Co8Ta3Ti (P3m1)
functional: EAM (force field)
Voigt–Reuss–Hill shear modulus: 62.68 GPa
Hill-averaged Young's modulus: 168.9 GPa
elastic modulus C11: 280.9 GPa
elastic modulus C12: 139.5 GPa
elastic modulus C13: 132.4 GPa
elastic modulus C33: 289.6 GPa